| Compound | System | Method | Minimum Hf–Se interatomic distance in charge state +1 [Å] | Magnitude of the Hf displacement from its lattice site for defect charge +1 [Å] | Minimum Hf–Se interatomic distance in charge state -1 [Å] | Magnitude of the Hf displacement from its lattice site for defect charge -1 [Å] |
|---|---|---|---|---|---|---|
| orthorhombic diantimony triselenide | Hf_{Sb} defect, 4c Wyckoff site, 5 Se neighbors, mean distance 2.84 Å | r2SCAN+rVV10 | 2.67 | 0.26 | 2.74 | 0.40 |